## Nb2O2(Se2O5)(SeO3)2 [#1]
r2SCAN+rVV10 results
mean atomic volume: 14.0 Å³ per atom

## Ba3Si4P6 [#11]
AMSET (on HSE06's bands) results
μ_e in the photodiode: 29.6 cm²/(V s)
hole drift mobility in the photodiode: 24.0 cm²/(V s)